Computed values

| crystal | space group | theory | conduction-band density-of-states effective mass [m_0] | effective density of states in the conduction band at 300 K [cm⁻³] | energy offset of the second conduction band from the first [eV] | hole effective mass mh* [m_0] | m*_DOS,h [m_0] | valence band effective density of states Nv at 300 K [cm⁻³] |
|---|---|---|---|---|---|---|---|---|
| Mg3CdO4 | Pmn21 | r²SCAN | 0.34 | 5e+18 | 3.08 | 2.7 | 7.5 | 5.1e+20 |